Computed values

Compound & Case & Functional & Remark & Eth (Si ejected as SiO(OH)) [eV] \\
\hline
α-quartz SiO2(10-10) with 7.6 vicinal silanols per nm² & recoil ejection of Si(OH) from the surface, kick along the outward normal to the group Si(OH) as a whole, which has 3 Si-O bonds to the surface and whose Si lies 1.35 Å below the highest atom, 1.31 nm² cell at 0 K & r²SCAN molecular dynamics & not checked against measurements; the threshold for a recoil of one of its atoms alone could be quite different & 25.4 \\